Computed values

Cu2GaSr2 (space group No. 71)
functional: r²SCAN
reflectance (450 nm): 54 %
reflectance (550 nm): 62 %
reflectance (633 nm): 63 %
reflectance (650 nm): 64 %

Al2NiPt6 (space group No. 69)
functional: r²SCAN
shear modulus: 81.5 GPa
Young's modulus: 219 GPa
Poisson ratio: 0.34
density: 16.6 g/cm³
hydrostatic bulk modulus: 232 GPa
universal anisotropy index: 0.57